First-principles data

At the MVS level, a (11$\bar{2}$0)-oriented AlSiCN surface (P3m1) (7.7 Å film) shows a computed smallest direct gap of 2.796 eV. According to r2SCAN, Ti3GeO8 (P2) has a computed widest gap near the Fermi level of 2.571 eV and a computed gap between filled and empty levels of 2.571 eV.